First-principles data

Crystal, Case, Method, Remark, Result
BAs (F-43m) with Zn on 1.56% of the B sites (5.7×10²⁰ cm⁻³), "periodic array of neutral dopants, at the undoped r2SCAN lattice, no spin-orbit coupling", HSE06 on r2SCAN geometries, this method missed its lab check, "optical m* (undoped host, RBA, same hole density p) 0.334 m₀; bare plasma frequency ωp of the pristine host under rigid-band p-type doping to the same carrier density 1.53 eV"
"Nb_Ga-substituted α-Ga₂O₃ (R-3c) at an Nb fraction of 1.56% on the Ga site, 6.5×10²⁰ cm⁻³", "neutral dopants on a regular lattice, r2SCAN cell of the dopant-free crystal, SOC off", LAK on r2SCAN geometries, "the same calculation in HSE06 missed its lab check; dopant states pin the Fermi level, so the carrier count is an estimate", optical effective mass of the undoped host in the rigid-band approximation at the same electron concentration 0.270 m₀; unscreened intraband plasma energy ħω_p of the dopant-free host with the Fermi level rigidly shifted to the same electron density 0.315 eV
BP (F-43m) with a substitutional sulfur concentration of 1.3×10²¹ cm⁻³ (3.12% of the phosphorus sublattice), "neutral dopants on a regular lattice, r2SCAN cell of the dopant-free crystal, SOC off", TASK on r2SCAN geometries, the same calculation in HSE06 missed its lab check, optical effective mass of the undoped host in the rigid-band approximation at the same electron concentration 0.387 m₀; unscreened intraband plasma energy ħω_p of the dopant-free host with the Fermi level rigidly shifted to the same electron density 2.19 eV
O_N-doped cubic BN (F-43m) at 3.12% N-site occupancy (2.7×10^21 cm^-3), "neutral dopants on a regular lattice, r2SCAN cell of the dopant-free crystal, SOC off", r2SCAN, the same calculation in HSE06 missed its lab check, optical effective mass of the undoped host in the rigid-band approximation at the same electron concentration 0.442 m₀; unscreened intraband plasma energy ħω_p of the dopant-free host with the Fermi level rigidly shifted to the same electron density 2.88 eV
anatase TiO₂ (I41/amd) with H at 3.12% of the O positions and a dopant density of 1.8 × 10²¹ /cm³, "neutral dopants on a regular lattice, r2SCAN cell of the dopant-free crystal, SOC off", LAK on r2SCAN geometries, the same calculation in HSE06 missed its lab check, optical effective mass of the undoped host in the rigid-band approximation at the same electron concentration 1.14 m₀; unscreened intraband plasma energy ħω_p of the dopant-free host with the Fermi level rigidly shifted to the same electron density 1.49 eV